First-principles data

[r²SCAN] Sc4TiRh5 intermetallic [P4/mmm]: colour CIELAB (L*) = 71, colour CIELAB (a*) = 7, colour CIELAB (b*) = 9, colour CIELAB (C*) = 11